Q: What does rVV10 give for orthorhombic carbon disulfide [No. 60] (at 1 GPa)?
A: The volume is 23 Å^3/atom.

Task: estimate the DFT (r2SCAN) result for monoclinic AuSnBi [No. 8] (on the lattice of InSnBi) (remark: doubtful: a control may not isolate what it is meant to, or may not be quite as described).
Answer: mean density of states in a window of roughly ±0.2 eV centred on E_F 0.455 states/eV per atom and mean Fermi velocity ⟨v_F⟩ 8.921 10⁵ m/s

Q: What does MACE-MPA-0 (machine-learned potential) give for triclinic BeHgZn2Te2Se2 [No. 1]?
A: The volume is 26 Å^3/atom.

Q: What does HSE12 give for trigonal Li3YAs2 [No. 164]?
A: The calculated direct band gap is 2.016 eV and the hole conductivity effective mass (directional harmonic mean) is 0.270 mₑ.

Task: estimate the DFT (r2SCAN) result for rhombohedral Pb4Sn3Se2Te5 [No. 160] (-1.5% biaxial strain in the (0001) plane).
Answer: a-axis length 4.429 angstrom, lattice parameter c 78.94 angstrom, density 7.357 g cm⁻³, average nearest-neighbour interatomic distance 3.085 angstrom, minimum distance from Sn to its nearest neighbors 2.950 angstrom and longest center-to-vertex distance in the Sn coordination polyhedron 3.272 angstrom

Q: What does rev-vdW-DF2 give for TlGaSSe [P3m1]?
A: The volume is 26 Å^3/atom.

Task: estimate the DFT (PBEsol) result for rhombohedral Pb3Zn2S4Se [No. 160].
Answer: density 7.221 g cm⁻³, average nearest-neighbour interatomic distance 2.702 angstrom, a-axis length 3.915 angstrom, lattice parameter c 49.87 angstrom and avg. NN distance at the Zn site (6 neighbors) 2.643 angstrom

Task: estimate the PBEsol+U result for Au2SnS2Se [Cmc21] (remark: doubtful).
Answer: electron effective mass m* 0.35 mₑ

Q: What does SG4 give for triclinic CH3N3O2Se [No. 2] (remark: doubtful)?
A: The electron effective mass m* is 3.54 mₑ.

Task: estimate the HSE12s result for rhombohedral As4Te3 [No. 166].
Answer: volume 26 Å^3/atom

Q: What does TASK give for rhombohedral Pb3SnS3Se [No. 160] (remark: doubtful)?
A: The electron effective mass m* is 0.20 mₑ.

Q: What does rev-vdW-DF2 give for trigonal InSbSe2Te [No. 156]?
A: The minimum optical phonon frequency ω_min at the Γ point (imaginary modes negative) is 38.43 cm^-1.

Q: What does DFT (PBEsol) give for orthorhombic Rh5Cu2 [No. 71]?
A: The heat of formation is 0.1 eV/atom.

Q: What does WC give for monoclinic Ga4P3F3 [No. 8]?
A: The electron effective mass m* is 0.16 mₑ.

Q: What does PET-OMat-S (machine-learned potential) give for FePtCo14 [Amm2]?
A: The minimum optical phonon frequency ω_min at the Γ point (imaginary modes negative) is 92.61 cm^-1.

Q: What does PBEsol0 give for monoclinic calcium metaniobate [No. 12]?
A: The calculated E_g is 6.0 eV.

Q: What does DFT (r2SCAN) give for Tl2AgSb [Amm2] (at 0.5 GPa)?
A: The volume is 29 Å^3/atom.

Task: estimate the DFT (LDA) result for trigonal HfVMo2N4 [No. 156] (+1% biaxial strain in the (0001) plane) (remark: doubtful: the average over energy may be far from the value at the Fermi level itself, and can even change the other way).
Answer: mean density of states in a window of roughly ±0.2 eV centred on E_F 0.469 states/eV per atom

Q: What does DFT (r2SCAN) give for Mg2PdAl [P63/mmc]?
A: The heat of formation is -0.5 eV/atom.

Task: estimate the DFT (r2SCAN) result for tetragonal Ca4Sn3O10 [No. 139].
Answer: heat of formation -2.5 eV/atom

Task: estimate the DFT (r2SCAN) result for Al5P4Sb [R3m] (+0.75% uniaxial strain along [0001]).
Answer: E_strained − E_unstrained 0.585 meV per atom and uniaxial stress (+ tensile, − compressive) 1.112 GPa

Q: What does PBEsol+D3(BJ) give for C14H8N2 [P21] (at 1.5 GPa) (remark: doubtful: this method may have relaxed the cell to another structure than the given one)?
A: The electron effective mass m* is 2.19 mₑ.

Task: estimate the r²SCAN+D3(BJ)-ATM result for PtCu3Al [Imm2] (+2.25% shear strain between [001] and [100]).
Answer: calculated E_g 0.0 eV

Task: estimate the r²SCAN+rVV10 result for monoclinic C12H8AgN5O3 [No. 5].
Answer: electron effective mass m* 2.37 mₑ